DFT results

compound, system, functional, remark, result
α-cristobalite SiO2(101) with 4.9 single silanols per nm², "O atom (in C3H7Cl2HfO; bonded to C and Hf) of the adsorbed product of the step O-HfCl3* + iPrOH → O-HfCl2(OiPr)* + HCl (earlier: HfCl4 binds at O-H and loses Cl as HCl), coverage 0.61 per nm²", r2SCAN ΔSCF on r2SCAN+rVV10 geometries, "its lab check passed, but had no case like this; the product may have lower forms", O 1s core-electron binding energy (CEBE) from the adsorbate-free substrate's vacuum level on a scale anchored to one measured line 536.98 eV; O 1s binding energy shift relative to the substrate peak -0.99 eV; O 1s BE shift from the substrate line (initial-state part only) -0.27 eV; final-state relaxation term in BE(O 1s) − BE(substrate O 1s) -0.72 eV
am-Al2O3 with a surface OH concentration of 7.2 per nm², "surface O atom (bonded to H and Al, and to B of the adsorbate; 0.1 Å below the adsorbate-free surface's top heavy atom) beside intact adsorbed BCl3, at a coverage of 0.90/nm²", r2SCAN ΔSCF on r2SCAN+rVV10 geometries, "its lab check passed, but had no case like this; one small patch, and a learned potential made the glass; the surface is metastable, as it has a lower form; a bond of the surface opens", O 1s core-electron binding energy (CEBE) from the adsorbate-free substrate's vacuum level on a scale anchored to one measured line 538.84 eV; O 1s binding energy shift relative to the substrate peak 2.81 eV; O 1s BE shift from the substrate line (initial-state part only) 1.95 eV; final-state relaxation term in BE(O 1s) − BE(substrate O 1s) 0.86 eV
am-HfO2 with a surface OH concentration of 6.7 per nm², "surface O atom (bonded to H and Hf, and to Ga of the adsorbate; donating an H bond to O; 1.3 Å below the adsorbate-free surface's top heavy atom) beside intact adsorbed GaMe3, at a coverage of 0.84/nm²", PBEsol ΔSCF on r2SCAN+rVV10 geometries, "its lab check passed, but had no case like this; one small patch, and a learned potential made the glass", O 1s core-electron binding energy (CEBE) from the adsorbate-free substrate's vacuum level on a scale anchored to one measured line 535.57 eV; O 1s binding energy shift relative to the substrate peak 1.06 eV